compound & symmetry & method & computed band gap [eV] \\
\hline
Zn3In2Ge3N8 & Pc & r²SCAN & 1.42 \\
RbBrF4 & I4/mcm & HSE06 & 5.16 \\